1. Sr2CN2F2 [P-3m1], +1% uniaxial strain along [1-100]: hybrid DFT (HSE06) softest optical mode frequency at q = 0 (negative if unstable) 71.89 cm-1
2. CdCu2SiSTe3 [Cm]: hybrid DFT (HSE06) ΔH_f -0.4 eV/atom
3. Ag4CuCd [C2/m]: PET-MAD-S 1.6 (machine-learned potential) ΔH_f 0.0 eV/atom
4. BiBa4Te2Br [I4/mmm]: r2SCAN+D4+SOC ΔH_f -1.9 eV/atom
5. Al4Ga3InSr2Ba2 [I4mm]: DFT (r2SCAN) cell volume per atom 27 Å³/atom
6. AlCuSTe [I212121]: vdW-DF2 ΔH_f -0.7 eV/atom
7. AlTiHf2C4 [Pmmm]: DFT (PBEsol) (remark: without LO-TO splitting) highest phonon wavenumber at q = 0 (without LO–TO splitting) 710 cm-1
8. CdBa2SeO6 [Fm-3m]: DFT (LDA) incompressibility 142 GPa
9. β-TiAl2O5, +1.2% uniaxial strain along [010]: B1WC computed lowest direct bandgap 4.813 eV
10. MgSc2Zr [P4/mmm]: DFT (PBEsol) softest optical mode frequency at q = 0 (negative if unstable) 140.5 cm-1, phonon-limited basal-plane resistivity at 300 K 47.52 μΩ·cm, phonon-limited resistivity along the c axis at 300 K 82.84 μΩ·cm, electron-phonon mass enhancement parameter λ 0.665, average distance an electron travels between collisions at 300 K 3.168 nm
11. alpha-V2O5 [Pmmn], +3% uniaxial strain along [010]: MACE-MPA-0 (machine-learned potential) (remark: doubtful: it relaxed to a cell whose proportions differ from the given one's by over 8%) strain energy 3.637 meV/atom, uniaxial stress (+ tensile, − compressive) 2.747 GPa
12. Ga2In3As5 [R3m], +3% biaxial strain in the (0001) plane, other dimensions held: DFT (r2SCAN) strain energy 20.13 meV/atom, mean in-plane normal stress in the tension-positive convention 3.833 GPa